a-InGaZnO4 model prepared by cooling at 3 K/ps, Ga atom (neighbours O at 1.84, 1.85, 1.85 and 1.88 Å; nearest metal Zn at 2.92 Å; 2.62 Å from the defect) at interstitial H (charge 0; as H on metal; nearest metals Zn at 1.7 Å, Ga at 2.1 Å, Ga at 2.6 Å, In at 2.9 Å and In at 3.3 Å)
functional: r2SCAN
remark: a learned potential made the glass; the structure isn't a minimum in HSE06; this form is never the stable one in HSE06
s-orbital spin population in the atom's PAW sphere: -0.002 electrons
p-orbital spin population in the atom's PAW sphere: -0.003 electrons
atomic d spin population ρd within the PAW radius: -0.001 electrons

amorphous multicomponent oxide with In, Ga and Zn cations in a mole ratio of 1:4:1, Ga atom (neighbours O at 1.85, 1.85 and 1.89 Å; nearest metal Ga at 2.96 Å; 1.71 Å from the defect) with the most spin in its sphere at an O vacancy (charge +1; the missing O was bonded to 1 In and 2 Ga; nearest metals Ga at 1.7 Å, Ga at 2.2 Å, In at 2.5 Å, Ga at 3.1 Å and Ga at 3.4 Å)
functional: r2SCAN
remark: a learned potential made the glass; this form is never the stable one in HSE06
s-orbital spin population in the atom's PAW sphere: 0.132 electrons
p-orbital spin population in the atom's PAW sphere: 0.118 electrons
atomic d spin population ρd within the PAW radius: 0.008 electrons

amorphous Ga-Zn mixed oxide with a molar Ga-to-Zn ratio of 1:1, O atom (neighbours Ga at 1.84 Å (which has 4 O), Zn at 1.90 Å (3 O), Zn at 1.93 Å (4 O); 2.9 Å from the defect) at an O vacancy (charge +1; the missing O was bonded to 1 Ga and 2 Zn; nearest metals Ga at 1.6 Å, Zn at 1.9 Å, Zn at 1.9 Å, Zn at 3.4 Å and Zn at 3.5 Å)
functional: r2SCAN
remark: a learned potential made the glass; this form is never the stable one in HSE06
s-orbital spin population in the atom's PAW sphere: 0.005 electrons
p-orbital spin population in the atom's PAW sphere: 0.030 electrons

amorphous Ga-Zn mixed oxide with a molar Ga-to-Zn ratio of 2:1, Ga atom (neighbours O at 1.82, 1.83, 1.90 and 1.93 Å; nearest metal Ga at 3.01 Å; 3.19 Å from the defect) at interstitial H (charge 0; as H on metal; nearest metals Zn at 1.7 Å, Zn at 2.8 Å, Ga at 3.2 Å, Ga at 3.3 Å and Ga at 3.4 Å)
functional: LAK on r2SCAN geometries
remark: a learned potential made the glass; this form is never the stable one in HSE06
s-orbital spin population in the atom's PAW sphere: 0.000 electrons
p-orbital spin population in the atom's PAW sphere: -0.001 electrons
atomic d spin population ρd within the PAW radius: 0.000 electrons

amorphous multicomponent oxide with In, Ga and Zn cations in a mole ratio of 3:2:1, In atom (neighbours O at 2.08, 2.09, 2.13, 2.33 and 2.49 Å; nearest metal In at 3.18 Å; 2.14 Å from the defect) with the most spin in its sphere at an O vacancy (charge +1; the missing O was bonded to 3 In; nearest metals In at 2.1 Å, In at 2.4 Å, In at 3.2 Å, In at 3.3 Å and Ga at 3.5 Å)
functional: LAK on r2SCAN geometries
remark: a learned potential made the glass; it may ionize in a larger cell; this form is never the stable one in HSE06
s-orbital spin population in the atom's PAW sphere: 0.080 electrons
p-orbital spin population in the atom's PAW sphere: 0.046 electrons
atomic d spin population ρd within the PAW radius: 0.000 electrons

amorphous multicomponent oxide with In, Ga and Zn cations in a mole ratio of 2:1:2, O atom (neighbours Ga at 1.84 Å (which has 3 O), In at 2.12 Å (4 O), In at 2.24 Å (6 O); 3.06 Å from the defect) at an O vacancy (charge +1; the missing O was bonded to 2 In, 1 Ga and 1 Zn; nearest metals Ga at 1.8 Å, Zn at 1.9 Å, In at 2.7 Å, In at 2.8 Å and Zn at 3.3 Å)
functional: r2SCAN
remark: a learned potential made the glass; this form is never the stable one in HSE06
s-orbital spin population in the atom's PAW sphere: 0.004 electrons
p-orbital spin population in the atom's PAW sphere: 0.054 electrons

amorphous Ga-Zn oxide (Ga:Zn = 5:1), Ga atom (neighbours O at 1.90, 1.91, 1.91, 1.97 and 2.01 Å; nearest metal Ga at 2.84 Å; 5.17 Å from the defect) at an O vacancy (charge +1; the missing O was bonded to 3 Ga; nearest metals Ga at 1.9 Å, Ga at 2.1 Å, Ga at 2.4 Å, Ga at 2.4 Å and Ga at 3.2 Å)
functional: HSE06 on r2SCAN geometries
remark: a learned potential made the glass; this form is never the stable one in HSE06
s-orbital spin population in the atom's PAW sphere: 0.002 electrons
p-orbital spin population in the atom's PAW sphere: 0.003 electrons
atomic d spin population ρd within the PAW radius: 0.001 electrons

amorphous In-Zn mixed oxide with a molar In-to-Zn ratio of 2:1, Zn atom (neighbours O at 1.96, 2.02, 2.02 and 2.20 Å; nearest metal Zn at 2.81 Å; 2.32 Å from the defect) at an O vacancy (charge +1; the missing O was bonded to 2 In and 2 Zn; nearest metals In at 1.8 Å, Zn at 2.3 Å, Zn at 2.6 Å, In at 2.6 Å and Zn at 3.3 Å)
functional: HSE06 on r2SCAN geometries
remark: a learned potential made the glass; it may ionize in a larger cell; this form is never the stable one in HSE06
s-orbital spin population in the atom's PAW sphere: 0.003 electrons
p-orbital spin population in the atom's PAW sphere: 0.017 electrons
atomic d spin population ρd within the PAW radius: 0.022 electrons

amorphous Ga-Zn mixed oxide with a molar Ga-to-Zn ratio of 1:5, Ga atom (neighbours O at 1.84, 1.90 and 1.92 Å; H at 1.57 Å; nearest metal Zn at 2.81 Å; 1.57 Å from the defect) at an O vacancy holding one H (charge 0; as H on metal; the missing O was bonded to 1 Ga and 2 Zn; nearest metals Ga at 1.6 Å, Zn at 2.1 Å, Zn at 2.9 Å, Zn at 3.1 Å and Zn at 3.5 Å)
functional: LAK on r2SCAN geometries
remark: a learned potential made the glass; this form is never the stable one in HSE06
s-orbital spin population in the atom's PAW sphere: 0.002 electrons
p-orbital spin population in the atom's PAW sphere: 0.005 electrons
atomic d spin population ρd within the PAW radius: 0.000 electrons

amorphous In-Ga-Zn oxide (In:Ga:Zn = 2:1:3), Ga atom (neighbours O at 1.78, 1.84 and 1.91 Å; nearest metal In at 3.01 Å; 2.72 Å from the defect) with the most spin in its sphere at an O vacancy (charge +1; the missing O was bonded to 2 In, 1 Ga and 1 Zn; nearest metals In at 2.4 Å, In at 2.4 Å, Zn at 2.5 Å, Ga at 2.7 Å and Ga at 3.2 Å)
functional: HSE06 on r2SCAN geometries
remark: a learned potential made the glass; it may ionize in a larger cell; this form is never the stable one in HSE06
s-orbital spin population in the atom's PAW sphere: 0.045 electrons
p-orbital spin population in the atom's PAW sphere: 0.062 electrons
atomic d spin population ρd within the PAW radius: 0.018 electrons

amorphous multicomponent oxide with In, Ga and Zn cations in a mole ratio of 5:1:3, O atom (neighbours Zn at 1.92 Å (which has 4 O), Zn at 2.10 Å (4 O), In at 2.12 Å (5 O), In at 2.29 Å (4 O); 2.8 Å from the defect) at an O vacancy (charge +1; the missing O was bonded to 3 In and 1 Zn; nearest metals In at 1.9 Å, In at 2.1 Å, In at 2.7 Å, Zn at 2.7 Å and In at 3.6 Å)
functional: LAK on r2SCAN geometries
remark: a learned potential made the glass; it may ionize in a larger cell; this form is never the stable one in HSE06
s-orbital spin population in the atom's PAW sphere: 0.006 electrons
p-orbital spin population in the atom's PAW sphere: 0.050 electrons

amorphous multicomponent oxide with In, Ga and Zn cations in a mole ratio of 1:1:2, H atom (neighbours Zn at 1.78 Å (which has 5 O); nearest O at 2.14 and 2.38 Å) with the most spin in its sphere at interstitial H (charge 0; as H on metal; nearest metals Zn at 1.8 Å, Ga at 2.7 Å, Zn at 2.9 Å, In at 2.9 Å and In at 3.2 Å)
functional: LAK on r2SCAN geometries
remark: a learned potential made the glass; the structure isn't a minimum in HSE06; this form is never the stable one in HSE06
s-orbital spin population in the atom's PAW sphere: 0.283 electrons

amorphous In-Ga mixed oxide with a molar In-to-Ga ratio of 1:5, In atom (neighbours O at 2.08, 2.09, 2.10, 2.31, 2.44 and 2.61 Å; nearest metal Ga at 3.11 Å; 6.82 Å from the defect) at an O vacancy holding one H (charge 0; as H on metal; the missing O was bonded to 3 Ga; nearest metals Ga at 1.6 Å, Ga at 1.9 Å, Ga at 2.3 Å, Ga at 3.4 Å and Ga at 3.6 Å)
functional: LAK on r2SCAN geometries
remark: a learned potential made the glass; this form is never the stable one in HSE06
s-orbital spin population in the atom's PAW sphere: 0.002 electrons
p-orbital spin population in the atom's PAW sphere: 0.001 electrons
atomic d spin population ρd within the PAW radius: 0.000 electrons

Ga2O3 in the amorphous state, Ga atom (neighbours O at 1.91, 1.98, 2.01, 2.03 and 2.29 Å; nearest metal Ga at 2.81 Å; 1.71 Å from the defect) with the most spin in its sphere at an O vacancy (charge +1; the missing O was bonded to 3 Ga; nearest metals Ga at 1.7 Å, Ga at 2.0 Å, Ga at 2.8 Å, Ga at 3.1 Å and Ga at 3.4 Å)
functional: r2SCAN
remark: a learned potential made the glass; it may ionize in a larger cell; this form is never the stable one in HSE06
s-orbital spin population in the atom's PAW sphere: 0.084 electrons
p-orbital spin population in the atom's PAW sphere: 0.050 electrons
atomic d spin population ρd within the PAW radius: 0.007 electrons

amorphous In-Ga-Zn oxide (In:Ga:Zn = 1:3:6), Ga atom (neighbours O at 1.92, 1.92, 1.94, 1.95 and 1.97 Å; nearest metal Ga at 2.84 Å; 4.21 Å from the defect) at an O vacancy (charge +1; the missing O was bonded to 1 Ga and 3 Zn; nearest metals Ga at 1.6 Å, Zn at 2.0 Å, Zn at 2.0 Å, Zn at 2.6 Å and Zn at 3.5 Å)
functional: HSE06 on r2SCAN geometries
remark: a learned potential made the glass; this form is never the stable one in HSE06
s-orbital spin population in the atom's PAW sphere: 0.002 electrons
p-orbital spin population in the atom's PAW sphere: 0.002 electrons
atomic d spin population ρd within the PAW radius: 0.002 electrons

amorphous multicomponent oxide with In, Ga and Zn cations in a mole ratio of 1:1:4, In atom (neighbours O at 2.05, 2.06, 2.18, 2.19 and 2.30 Å; nearest metal Zn at 3.07 Å; 3.55 Å from the defect) at interstitial H (charge 0; as H on metal; nearest metals Zn at 1.7 Å, Zn at 2.0 Å, Zn at 3.0 Å, Zn at 3.2 Å and In at 3.3 Å)
functional: HSE06 on r2SCAN geometries
remark: a learned potential made the glass; the structure isn't a minimum in HSE06; this form is never the stable one in HSE06
s-orbital spin population in the atom's PAW sphere: -0.001 electrons
p-orbital spin population in the atom's PAW sphere: 0.000 electrons
atomic d spin population ρd within the PAW radius: 0.000 electrons

amorphous In-Zn mixed oxide with a molar In-to-Zn ratio of 1:2, In atom (neighbours O at 2.08, 2.10, 2.11 and 2.17 Å; H at 1.95 Å; nearest metal Zn at 2.98 Å; 1.95 Å from the defect) at an O vacancy holding two H (charge +1; as two H on metals; the missing O was bonded to 2 In and 2 Zn; nearest metals Zn at 1.9 Å, In at 2.1 Å, In at 2.3 Å, Zn at 3.0 Å and Zn at 3.4 Å)
functional: r2SCAN
remark: a learned potential made the glass; this form is never the stable one in HSE06
s-orbital spin population in the atom's PAW sphere: -0.001 electrons
p-orbital spin population in the atom's PAW sphere: 0.001 electrons
atomic d spin population ρd within the PAW radius: 0.001 electrons

amorphous In-Ga-Zn oxide (In:Ga:Zn = 2:3:1), Ga atom (neighbours O at 1.85, 1.88 and 1.91 Å; nearest metal Ga at 3.00 Å; 2.28 Å from the defect) with the most spin in its sphere at an O vacancy holding one H (charge 0; as H on metal; the missing O was bonded to 1 In, 1 Ga and 1 Zn; nearest metals In at 1.9 Å, Zn at 2.1 Å, Ga at 2.3 Å, In at 3.3 Å and In at 3.4 Å)
functional: LAK on r2SCAN geometries
remark: a learned potential made the glass; it may ionize in a larger cell; this form is never the stable one in HSE06
s-orbital spin population in the atom's PAW sphere: 0.181 electrons
p-orbital spin population in the atom's PAW sphere: 0.136 electrons
atomic d spin population ρd within the PAW radius: -0.004 electrons

amorphous multicomponent oxide with In, Ga and Zn cations in a mole ratio of 5:1:6, H atom (neighbours Zn at 1.65 Å (which has 3 O), In at 1.88 Å (5 O); nearest O at 2.44 and 2.66 Å) at an O vacancy holding one H (charge 0; as H on metal; the missing O was bonded to 1 In and 3 Zn; nearest metals Zn at 1.9 Å, Zn at 2.0 Å, In at 2.2 Å, Zn at 2.2 Å and Zn at 3.1 Å)
functional: LAK on r2SCAN geometries
remark: a learned potential made the glass; it may ionize in a larger cell; this form is never the stable one in HSE06
s-orbital spin population in the atom's PAW sphere: 0.006 electrons

amorphous multicomponent oxide with In, Ga and Zn cations in a mole ratio of 3:1:1, In atom (neighbours O at 2.11, 2.16, 2.25, 2.26, 2.35 and 2.36 Å; nearest metal In at 3.04 Å; 4.06 Å from the defect) at an O vacancy (charge +1; the missing O was bonded to 3 In; nearest metals In at 2.1 Å, In at 2.1 Å, In at 2.1 Å, Ga at 3.5 Å and In at 3.8 Å)
functional: LAK on r2SCAN geometries
remark: a learned potential made the glass; this form is never the stable one in HSE06
s-orbital spin population in the atom's PAW sphere: 0.002 electrons
p-orbital spin population in the atom's PAW sphere: 0.001 electrons
atomic d spin population ρd within the PAW radius: 0.000 electrons

amorphous In-Ga mixed oxide with a molar In-to-Ga ratio of 1:1, In atom (neighbours O at 2.13, 2.19, 2.22, 2.23, 2.23 and 2.29 Å; nearest metal Ga at 3.09 Å; 4.83 Å from the defect) at an O vacancy (charge +1; the missing O was bonded to 1 In and 2 Ga; nearest metals Ga at 1.7 Å, Ga at 1.7 Å, In at 2.6 Å, In at 3.6 Å and In at 3.9 Å)
functional: r2SCAN
remark: a learned potential made the glass; this form is never the stable one in HSE06
s-orbital spin population in the atom's PAW sphere: 0.002 electrons
p-orbital spin population in the atom's PAW sphere: 0.001 electrons
atomic d spin population ρd within the PAW radius: 0.001 electrons

amorphous In-Zn mixed oxide with a molar In-to-Zn ratio of 1:5, In atom (neighbours O at 2.07, 2.07, 2.15 and 2.19 Å; H at 2.00 Å; nearest metal Zn at 3.03 Å; 2.0 Å from the defect) at an O vacancy holding one H (charge 0; as H on metal; the missing O was bonded to 2 In and 1 Zn; nearest metals In at 2.3 Å, Zn at 2.5 Å, Zn at 2.6 Å, In at 2.7 Å and In at 2.8 Å)
functional: r2SCAN
remark: a learned potential made the glass; the structure isn't a minimum in HSE06; this form is never the stable one in HSE06
s-orbital spin population in the atom's PAW sphere: 0.001 electrons
p-orbital spin population in the atom's PAW sphere: 0.004 electrons
atomic d spin population ρd within the PAW radius: 0.002 electrons

amorphous multicomponent oxide with In, Ga and Zn cations in a mole ratio of 1:2:1, O atom (neighbours Ga at 1.84 Å (which has 3 O), Zn at 1.96 Å (4 O), In at 2.23 Å (6 O); 3.27 Å from the defect) at an O vacancy (charge +1; the missing O was bonded to 2 In and 1 Ga; nearest metals Ga at 1.9 Å, In at 2.2 Å, In at 2.3 Å, Zn at 2.9 Å and In at 3.7 Å)
functional: HSE06 on r2SCAN geometries
remark: a learned potential made the glass; this form is never the stable one in HSE06
s-orbital spin population in the atom's PAW sphere: 0.004 electrons
p-orbital spin population in the atom's PAW sphere: 0.038 electrons

amorphous multicomponent oxide with In, Ga and Zn cations in a mole ratio of 1:3:2, Ga atom (neighbours O at 1.80, 1.84 and 1.84 Å; nearest metal Ga at 3.01 Å; 1.86 Å from the defect) with the most spin in its sphere at an O vacancy (charge +1; the missing O was bonded to 1 In and 2 Ga; nearest metals Ga at 1.8 Å, Ga at 1.9 Å, In at 2.7 Å, Zn at 3.4 Å and In at 3.5 Å)
functional: r2SCAN
remark: a learned potential made the glass; this form is never the stable one in HSE06
s-orbital spin population in the atom's PAW sphere: 0.044 electrons
p-orbital spin population in the atom's PAW sphere: 0.073 electrons
atomic d spin population ρd within the PAW radius: 0.012 electrons